r2SCAN with semicore states predicts that a Ga atom (bonded to 5 O at 1.84 to 2.00 Å) in a-GaZnO (Ga:Zn = 2:1) (undefected host, quenched structure no. 8) (remark: such values missed their lab check; a learned potential made the glass) has a quadrupole coupling C_Q of ⁷¹Ga of 16.4 MHz. LAK on r2SCAN geometries predicts that a Ga atom (bonded to 4 O at 1.82 to 1.89 Å) in a-InGaO (In:Ga = 1:5) (undefected host, quenched structure no. 5) (remark: such values missed their lab check; a learned potential made the glass) has a quadrupole coupling C_Q of ⁷¹Ga of -18.0 MHz.